When an In atom (bonded to 6 O; 2.38 Å from the defect) at interstitial H (charge -1; as a hydroxyl; nearest metals In at 2.1 Å, In at 2.4 Å, In at 2.4 Å, In at 2.7 Å and In at 2.8 Å) in amorphous ternary oxide containing indium and gallium in a mole ratio of 2 to 1 is calculated with HSE06 on r2SCAN geometries (remark: such values missed their lab check, which had only other elements; a learned potential made the glass; the structure isn't a minimum in HSE06; it may ionize in a larger cell; metals trap two of the electrons, and in HSE06 such forms are almost never as stable as charge +1; the sign means little, as η is near 1), the ¹¹⁵In quadrupole coupling C_Q (eQV_zz/h) is 160 MHz.